Computed values

We ran r2SCAN on NbWAu$_8$ (space group P4/m, no. 83) and found that its volume is 17 Å^3/atom.
When Zr3Ir2Cu (space group P4/mmm) is calculated with HSE06 (remark: doubtful: it includes the strain energy of another functional's geometry), the formation energy per atom is -0.7 eV/atom.